DFT results

1. tetragonal CoRhSrAs2 [I-4m2, #119]: PBEsol+DMFT largest paramagnetic-state d-shell local moment at long times 0.363 μB, largest instantaneous d-shell moment m_inst 1.477 μB, quasiparticle mass renormalisation 1.337
2. cubic copper(I) tetracyanoborate (CuBC4N4) [P-43m, #215]: PBEsol+DMFT largest paramagnetic-state d-shell local moment at long times 0.003 μB, largest instantaneous d-shell moment m_inst 0.348 μB